reaction cyclo[CCHCHCHCHCH]* → cyclo[CCCHCHCHCH]* + H* on Si-terminated hexagonal MoSi2(10-11)
functional: harmonic transition-state theory on RPBE//rev-vdW-DF2
log10 of the rate constant of the forward reaction in s⁻¹ at 200 °C: 0.8
log10 of the rate constant of the forward reaction in s⁻¹ at 300 °C: 2.9
log10 of the rate constant of the forward reaction in s⁻¹ at 400 °C: 4.3
common logarithm of the rate constant of the back reaction in s⁻¹ per site, at 300 °C and unit coverages: 5.6

the reaction H2* + I* → HI* + H* on Al-terminated θ-CuAl2(001)
functional: harmonic transition-state theory on optB88-vdW//rev-vdW-DF2
remark: the same calculation in rev-vdW-DF2 missed its lab check on barriers; only an estimate, as no saddle converged
base-10 logarithm of the per-site forward rate constant in s⁻¹ at 200 °C and unit coverages: -3.2
base-10 logarithm of the per-site forward rate constant in s⁻¹ at 300 °C and unit coverages: -0.9
base-10 logarithm of the per-site forward rate constant in s⁻¹ at 400 °C and unit coverages: 0.7
common logarithm of the rate constant of the back reaction in s⁻¹ per site, at 300 °C and unit coverages: 13.0

CH3CH2NHCH3* → CH3CHNHCH3* + H* on Ru(10-15)
functional: harmonic transition-state theory on r2SCAN+rVV10//rev-vdW-DF2
remark: the same calculation in rev-vdW-DF2 missed its lab check on barriers
log10 of the rate constant of the forward reaction in s⁻¹ at 200 °C: 8.7
log10 of the rate constant of the forward reaction in s⁻¹ at 300 °C: 9.4
log10 of the rate constant of the forward reaction in s⁻¹ at 400 °C: 9.9
common logarithm of the rate constant of the back reaction in s⁻¹ per site, at 300 °C and unit coverages: 4.7
log10 of the reactive uptake coefficient per gas-surface collision at T = 300 °C: 0.0

reaction H2* → 2 H* on Si-terminated HfSi(210) (axes b < c < a)
functional: harmonic transition-state theory on RPBE//rev-vdW-DF2
log10 of the rate constant of the forward reaction in s⁻¹ at 200 °C: 6.7
log10 of the rate constant of the forward reaction in s⁻¹ at 300 °C: 7.7
log10 of the rate constant of the forward reaction in s⁻¹ at 400 °C: 8.4
common logarithm of the rate constant of the back reaction in s⁻¹ per site, at 300 °C and unit coverages: 8.2
log10 of the reactive uptake coefficient per gas-surface collision at T = 300 °C: -5.6

surface decomposition of CH3N(CH3)CH2CHNCH3* to CH3N(CH3)CH2CNCH3* + H* on the Si termination of CoSi2(111)
functional: harmonic transition-state theory on RPBE//rev-vdW-DF2
log10 of the rate constant of the forward reaction in s⁻¹ at 200 °C: 9.4
log10 of the rate constant of the forward reaction in s⁻¹ at 300 °C: 10.0
log10 of the rate constant of the forward reaction in s⁻¹ at 400 °C: 10.5
common logarithm of the rate constant of the back reaction in s⁻¹ per site, at 300 °C and unit coverages: 7.5
log10 of the reactive uptake coefficient per gas-surface collision at T = 300 °C: -7.5

cleavage of adsorbed TaNI into adsorbed TaI and one N adatom on the N-terminated (10-11) face of epsilon-TaN
functional: harmonic transition-state theory on RPBE//rev-vdW-DF2
remark: the saddle has no imaginary mode on a rigid slab
log10 of the rate constant of the forward reaction in s⁻¹ at 200 °C: -3.3
log10 of the rate constant of the forward reaction in s⁻¹ at 300 °C: -0.4
log10 of the rate constant of the forward reaction in s⁻¹ at 400 °C: 1.6
common logarithm of the rate constant of the back reaction in s⁻¹ per site, at 300 °C and unit coverages: 6.7

the reaction SiHF2* → SiF2* + H* on W(110)
functional: harmonic transition-state theory on optB88-vdW//rev-vdW-DF2
remark: the same calculation in rev-vdW-DF2 missed its lab check on barriers
log10 of the rate constant of the forward reaction in s⁻¹ at 200 °C: 12.3
log10 of the rate constant of the forward reaction in s⁻¹ at 300 °C: 12.4
log10 of the rate constant of the forward reaction in s⁻¹ at 400 °C: 12.6
common logarithm of the rate constant of the back reaction in s⁻¹ per site, at 300 °C and unit coverages: 11.0

reaction Al(iPr-amd)(C2H5)2* → Al(iPr-amd)(C2H5)* + C2H5* on Al/Ni-terminated NiAl(110), iPr-amd: N,N'-diisopropylacetamidinate
functional: harmonic transition-state theory on rev-vdW-DF2
remark: this method missed its lab check on barriers
log10 of the rate constant of the forward reaction in s⁻¹ at 200 °C: 2.6
log10 of the rate constant of the forward reaction in s⁻¹ at 300 °C: 4.1
log10 of the rate constant of the forward reaction in s⁻¹ at 400 °C: 5.1
common logarithm of the rate constant of the back reaction in s⁻¹ per site, at 300 °C and unit coverages: 2.2
log10 of the reactive uptake coefficient per gas-surface collision at T = 300 °C: -6.8

SiFI2* → SiFI* + I* on C49 TiSi2(021) (Si-terminated, a < c < b setting)
functional: harmonic transition-state theory on rev-vdW-DF2
remark: this method missed its lab check on barriers; no saddle, as the path falls straight to the products
log10 of the rate constant of the forward reaction in s⁻¹ at 200 °C: 11.7
log10 of the rate constant of the forward reaction in s⁻¹ at 300 °C: 11.8
log10 of the rate constant of the forward reaction in s⁻¹ at 400 °C: 11.8
common logarithm of the rate constant of the back reaction in s⁻¹ per site, at 300 °C and unit coverages: 3.9

the reaction CH3NH2* → CH2NH2* + H* on Cu(111)
functional: harmonic transition-state theory on rev-vdW-DF2
remark: this method missed its lab check on barriers
log10 of the rate constant of the forward reaction in s⁻¹ at 200 °C: -0.8
log10 of the rate constant of the forward reaction in s⁻¹ at 300 °C: 1.6
log10 of the rate constant of the forward reaction in s⁻¹ at 400 °C: 3.4
common logarithm of the rate constant of the back reaction in s⁻¹ per site, at 300 °C and unit coverages: 8.9
log10 of the reactive uptake coefficient per gas-surface collision at T = 300 °C: -8.0

the reaction Hf(NH)Br2* → Hf(HBr)NBr* on Hf/N-terminated HfN(100)
functional: harmonic transition-state theory on RPBE//rev-vdW-DF2
remark: the program warned about an electronic state; probably too high; only an estimate, as no saddle converged
log10 of the rate constant of the forward reaction in s⁻¹ at 200 °C: -18.9
log10 of the rate constant of the forward reaction in s⁻¹ at 300 °C: -13.1
log10 of the rate constant of the forward reaction in s⁻¹ at 400 °C: -9.0
base-10 logarithm of the reverse reaction rate constant in s⁻¹ at 300 °C: 9.3

the reaction MoH2* → MoH* + H* on Mo/N-terminated β-Mo2N(001)
functional: harmonic transition-state theory on RPBE//rev-vdW-DF2
log10 of the rate constant of the forward reaction in s⁻¹ at 200 °C: 6.2
log10 of the rate constant of the forward reaction in s⁻¹ at 300 °C: 7.5
log10 of the rate constant of the forward reaction in s⁻¹ at 400 °C: 8.5
common logarithm of the rate constant of the back reaction in s⁻¹ per site, at 300 °C and unit coverages: 11.7

the reaction AlF3* → AlF2* + F* on Mo(110)
functional: harmonic transition-state theory on r2SCAN+rVV10//rev-vdW-DF2
remark: the same calculation in rev-vdW-DF2 missed its lab check on barriers
log10 of the rate constant of the forward reaction in s⁻¹ at 200 °C: 7.4
log10 of the rate constant of the forward reaction in s⁻¹ at 300 °C: 8.4
log10 of the rate constant of the forward reaction in s⁻¹ at 400 °C: 9.1
common logarithm of the rate constant of the back reaction in s⁻¹ per site, at 300 °C and unit coverages: 11.6
log10 of the reactive uptake coefficient per gas-surface collision at T = 300 °C: 0.0

the reaction CH2CCH* → CH2C* + CH* on Al/Sc-terminated Al3Sc(111)
functional: harmonic transition-state theory on RPBE//rev-vdW-DF2
log10 of the rate constant of the forward reaction in s⁻¹ at 200 °C: 3.4
log10 of the rate constant of the forward reaction in s⁻¹ at 300 °C: 5.2
log10 of the rate constant of the forward reaction in s⁻¹ at 400 °C: 6.4
common logarithm of the rate constant of the back reaction in s⁻¹ per site, at 300 °C and unit coverages: 6.8

TiI4* + AlCl3* → AlCl3I* + TiI3* step on the (110) surface of Al3Ti with Al termination
functional: harmonic transition-state theory on rev-vdW-DF2
remark: this method missed its lab check on barriers; the program warned about an electronic state; only an estimate, as no saddle converged
base-10 logarithm of the per-site forward rate constant in s⁻¹ at 200 °C and unit coverages: -2.4
base-10 logarithm of the per-site forward rate constant in s⁻¹ at 300 °C and unit coverages: 0.3
base-10 logarithm of the per-site forward rate constant in s⁻¹ at 400 °C and unit coverages: 2.2
common logarithm of the rate constant of the back reaction in s⁻¹ per site, at 300 °C and unit coverages: 6.2

ligand dissociation (Al(CH3CH(CH2)CH3)3F* → Al(CH3CH(CH2)CH3)2F* + CH3CH(CH2)CH3*) on the Al termination of Al3Ta(110)
functional: harmonic transition-state theory on r2SCAN+rVV10//rev-vdW-DF2
remark: the same calculation in rev-vdW-DF2 missed its lab check on barriers; the barrier may be too low, as DFT didn't follow the whole path
log10 of the rate constant of the forward reaction in s⁻¹ at 200 °C: 5.6
log10 of the rate constant of the forward reaction in s⁻¹ at 300 °C: 6.8
log10 of the rate constant of the forward reaction in s⁻¹ at 400 °C: 7.7
common logarithm of the rate constant of the back reaction in s⁻¹ per site, at 300 °C and unit coverages: 2.8

the reaction SiHCl3* → SiHCl2* + Cl* on Si-terminated TaSi2(10-12)
functional: harmonic transition-state theory on rev-vdW-DF2
remark: this method missed its lab check on barriers; a lower path, on which other bonds change too, may exist
log10 of the rate constant of the forward reaction in s⁻¹ at 200 °C: 7.3
log10 of the rate constant of the forward reaction in s⁻¹ at 300 °C: 8.1
log10 of the rate constant of the forward reaction in s⁻¹ at 400 °C: 8.7
common logarithm of the rate constant of the back reaction in s⁻¹ per site, at 300 °C and unit coverages: 0.2
log10 of the reactive uptake coefficient per gas-surface collision at T = 300 °C: -4.7

adsorbed MoF5 + adsorbed H → adsorbed MoF4 + adsorbed HF on Si-terminated Mo3Si(110)
functional: harmonic transition-state theory on r2SCAN+rVV10//rev-vdW-DF2
remark: the same calculation in rev-vdW-DF2 missed its lab check on barriers; a lower path, on which other bonds change too, may exist
base-10 logarithm of the per-site forward rate constant in s⁻¹ at 200 °C and unit coverages: 1.2
base-10 logarithm of the per-site forward rate constant in s⁻¹ at 300 °C and unit coverages: 3.4
base-10 logarithm of the per-site forward rate constant in s⁻¹ at 400 °C and unit coverages: 5.0

cleavage of CH3 from Si(CH3)2(OC(CF3)(CHC(CF3)(O))) to form Si(CH3)(OC(CF3)(CHC(CF3)(O))) on Ir(111) (reactant and both products adsorbed)
functional: harmonic transition-state theory on r2SCAN+rVV10//rev-vdW-DF2
remark: the same calculation in rev-vdW-DF2 missed its lab check on barriers
log10 of the rate constant of the forward reaction in s⁻¹ at 200 °C: 8.6
log10 of the rate constant of the forward reaction in s⁻¹ at 300 °C: 9.3
log10 of the rate constant of the forward reaction in s⁻¹ at 400 °C: 9.7
common logarithm of the rate constant of the back reaction in s⁻¹ per site, at 300 °C and unit coverages: 4.6

elementary step SiF* → F* + Si* on the (111) surface of NiSi terminated by both Ni and Si
functional: harmonic transition-state theory on RPBE//rev-vdW-DF2
remark: the surface itself rearranges; only an estimate, as no saddle converged
log10 of the rate constant of the forward reaction in s⁻¹ at 200 °C: 2.1
log10 of the rate constant of the forward reaction in s⁻¹ at 300 °C: 3.9
log10 of the rate constant of the forward reaction in s⁻¹ at 400 °C: 5.2
common logarithm of the rate constant of the back reaction in s⁻¹ per site, at 300 °C and unit coverages: 0.7

surface reaction SiClCH3* → SiCH3* + Cl* on the Si-terminated IrSi(011) surface (axes b < a < c)
functional: harmonic transition-state theory on optB88-vdW//rev-vdW-DF2
remark: the same calculation in rev-vdW-DF2 missed its lab check on barriers
log10 of the rate constant of the forward reaction in s⁻¹ at 200 °C: 9.8
log10 of the rate constant of the forward reaction in s⁻¹ at 300 °C: 10.4
log10 of the rate constant of the forward reaction in s⁻¹ at 400 °C: 10.8
common logarithm of the rate constant of the back reaction in s⁻¹ per site, at 300 °C and unit coverages: 10.2

SiH2F* dissociation to SiHF* + H* on the Ti5Si3(0001) surface exposing both Si and Ti
functional: harmonic transition-state theory on rev-vdW-DF2
remark: this method missed its lab check on barriers; the program warned about an electronic state
log10 of the rate constant of the forward reaction in s⁻¹ at 200 °C: 7.9
log10 of the rate constant of the forward reaction in s⁻¹ at 300 °C: 8.8
log10 of the rate constant of the forward reaction in s⁻¹ at 400 °C: 9.4
common logarithm of the rate constant of the back reaction in s⁻¹ per site, at 300 °C and unit coverages: 2.9

the reaction N2H4* → 2 NH2* on Rh(111) precovered with 3.0 CH2CHCH2 per nm², 1.01 nm² cell
functional: harmonic transition-state theory on r2SCAN+rVV10//rev-vdW-DF2
remark: the same calculation in rev-vdW-DF2 missed its lab check on clean surfaces' barriers; the slab's lower magnetic state isn't used
log10 of the rate constant of the forward reaction in s⁻¹ at 200 °C: 8.8
log10 of the rate constant of the forward reaction in s⁻¹ at 300 °C: 9.4
log10 of the rate constant of the forward reaction in s⁻¹ at 400 °C: 9.9
common logarithm of the rate constant of the back reaction in s⁻¹ per site, at 300 °C and unit coverages: -4.4

CH2CHCHNC* → CH2CHCH* + CN* on Ni-terminated δ-Ni2Si(100) (b < a < c)
functional: harmonic transition-state theory on RPBE//rev-vdW-DF2
log10 of the rate constant of the forward reaction in s⁻¹ at 200 °C: 1.7
log10 of the rate constant of the forward reaction in s⁻¹ at 300 °C: 3.7
log10 of the rate constant of the forward reaction in s⁻¹ at 400 °C: 5.1
common logarithm of the rate constant of the back reaction in s⁻¹ per site, at 300 °C and unit coverages: 2.6

surface decomposition of CH2C(CH)C(CH2)CH2* to CH2C(C)C(CH2)CH2* + H* on the Al termination of RuAl(100)
functional: harmonic transition-state theory on RPBE//rev-vdW-DF2
log10 of the rate constant of the forward reaction in s⁻¹ at 200 °C: -2.7
log10 of the rate constant of the forward reaction in s⁻¹ at 300 °C: 0.2
log10 of the rate constant of the forward reaction in s⁻¹ at 400 °C: 2.2
common logarithm of the rate constant of the back reaction in s⁻¹ per site, at 300 °C and unit coverages: 5.9

CH3CH(CH2)CH3* dissociation to CH3CH(CH)CH3* + H* on the CoAl(110) surface exposing both Al and Co
functional: harmonic transition-state theory on rev-vdW-DF2
remark: this method missed its lab check on barriers
log10 of the rate constant of the forward reaction in s⁻¹ at 200 °C: 11.0
log10 of the rate constant of the forward reaction in s⁻¹ at 300 °C: 11.3
log10 of the rate constant of the forward reaction in s⁻¹ at 400 °C: 11.6
common logarithm of the rate constant of the back reaction in s⁻¹ per site, at 300 °C and unit coverages: 5.9

surface decomposition of CH2OH* to HCHO* + H* on the Si termination of NbSi2(10-12)
functional: harmonic transition-state theory on rev-vdW-DF2
remark: this method missed its lab check on barriers
log10 of the rate constant of the forward reaction in s⁻¹ at 200 °C: 6.4
log10 of the rate constant of the forward reaction in s⁻¹ at 300 °C: 7.5
log10 of the rate constant of the forward reaction in s⁻¹ at 400 °C: 8.3

surface step NH3* + O* → NH2* + OH* on γ-TiAl(110) terminated by Al
functional: harmonic transition-state theory on rev-vdW-DF2
remark: this method missed its lab check on barriers; the surface itself rearranges; a lower minimum lies just before the saddle
base-10 logarithm of the per-site forward rate constant in s⁻¹ at 200 °C and unit coverages: -0.5
base-10 logarithm of the per-site forward rate constant in s⁻¹ at 300 °C and unit coverages: 1.6
base-10 logarithm of the per-site forward rate constant in s⁻¹ at 400 °C and unit coverages: 3.2

conversion of adsorbed Ti(NH)Br3 to adsorbed Ti(HBr)NBr2 on the N/Ti-terminated TiN(100) surface
functional: harmonic transition-state theory on optB88-vdW//rev-vdW-DF2
remark: the same calculation in rev-vdW-DF2 missed its lab check on barriers
log10 of the rate constant of the forward reaction in s⁻¹ at 200 °C: -12.7
log10 of the rate constant of the forward reaction in s⁻¹ at 300 °C: -7.9
log10 of the rate constant of the forward reaction in s⁻¹ at 400 °C: -4.6

the reaction CO2* → CO* + O* on Si-terminated MnP-type RhSi(011) (axes b < a < c)
functional: harmonic transition-state theory on optB88-vdW//rev-vdW-DF2
remark: the same calculation in rev-vdW-DF2 missed its lab check on barriers
log10 of the rate constant of the forward reaction in s⁻¹ at 200 °C: 7.7
log10 of the rate constant of the forward reaction in s⁻¹ at 300 °C: 8.7
log10 of the rate constant of the forward reaction in s⁻¹ at 400 °C: 9.5
common logarithm of the rate constant of the back reaction in s⁻¹ per site, at 300 °C and unit coverages: 10.6
log10 of the reactive uptake coefficient per gas-surface collision at T = 300 °C: -0.9